Computed values

At the ωB97M-V/SMD//B3LYP-D4 level, the first intermediate in the aqueous cleavage of the Ge-O bond of Ge(GeH3)(OH)2-OGeH3 (a cluster model of germanium's native oxide) by H2O2 (keeping its O-O bond) (3 further explicit waters, etchant at 1 mol/L, associative path; at this point: adduct) shows a Ge-O Wiberg bond order (bond to the leaving group) of 0.68, an IAO-derived charge of the germanium center of 1.32 e and an intrinsic atomic orbital (IAO) charge of the departing oxygen of -0.91 e.
At the ωB97M-V/C-PCM//B3LYP-D4 level, HF-induced cleavage of the Si-C bond of SiF3-CH2F in water (cluster model of an as-deposited or plasma-treated low-k film) (3 additional explicit H₂O, etchant at 1 mol L⁻¹, associative reaction path) (remark: this method missed its lab check) shows a ΔG of the reactant complex vs. separated reactants (25 °C) of 26.3 kJ/mol, a Gibbs energy of the first transition state relative to the separated reactants (Si-F forms, Si-O forms and H transfer, 25 °C) of 76.0 kJ/mol, a relative Gibbs energy of the intermediate adduct (25 °C, separated reactants taken as zero) of 36.4 kJ/mol, a relative free energy of TS2 at 25 °C (Si-C cleavage and H transfer, separated reactants taken as zero) of 133.5 kJ/mol and a ΔG(separated reactants → product complex) at 25 °C of -96.7 kJ/mol.
According to a mean-field microkinetic model on rev-vdW-DF2 (worse than guessing on published processes), thermal ALD Ru on Ru(10-11), pulse sequence Ru(Cp)2 → N2H4 (doses: 10 Pa for 2 s then 100 Pa for 10 s, with 5 s purges) (remark: this model missed its lab check; the model has no sink for the precursor's carbon, so any that stays limits growth; no growth of Ru, with solid C favoured; that may be false, as this functional puts deposition too far uphill) has a net growth per cycle of ruthenium at a deposition temperature of 100 °C of 0.00 atoms/nm², a net growth per cycle of ruthenium at a deposition temperature of 200 °C of 0.00 atoms/nm² and a net growth per cycle of ruthenium at a deposition temperature of 300 °C of 0.00 atoms/nm².
According to r²SCAN, N vacancy close to the GaN(1-100)/SiO2 interface (0.5 Å deep in GaN from interface 1, site coordinated by 3 Ga and 1 Si) (remark: one site in one model; a metastable level in HSE06; the defect moves or rebonds away from this site; includes a wider rearrangement of the stack; the same calculation in HSE06 missed its lab check) has a (+3/+2) charge transition level above the VBM of GaN of 1.38 eV.